## tetragonal AgRhAl4Cu4 (space group P4/m)
DFT (PBEsol) results
remark: doubtful: the cell and its end members may not have kept one structure
energy of mixing from RhAl2Cu2 and AgAl2Cu2 in the P4/m structure: -92.00 meV/atom